* CuLaO₈W₂ (P1̄, No. 2): r²SCAN lattice thermal conductivity along the most conductive direction at room temperature (BTE, r2SCAN) 1.97 W/(m·K), ratio of lattice thermal conductivity to coefficient of linear thermal expansion at room temperature (r2SCAN) 0.33 MW/m